With r2SCAN, we obtain for orthorhombic nickel platinum boride Ni3Pt7B (space group Cmcm, No. 63) a shear modulus of 50 GPa and a Young's modulus of 139 GPa.
Calculations on NaTa3N4 (space group P63/mmc) with r2SCAN yield a volume of 11.2 Å³ per atom.
Calculations on trigonal Ca3Mg3TlIn2Si3SbAs2 (space group P31m, No. 157) with r2SCAN yield a formation energy of -0.57 eV per atom.
Calculations on the (0001) surface of hexagonal zirconium lead oxide Zr5Pb3O (space group P6_3/mcm, No. 193) with r2SCAN yield a work function of 3.31 eV.